First-principles data

When CoTeO4 in P21/c is calculated with r2SCAN+U (remark: not an altermagnet), the spin polarisation of a current along its best direction is 0.00 %, the largest altermagnetic splitting is 0.00 eV and the mean altermagnetic splitting is 0.000 eV.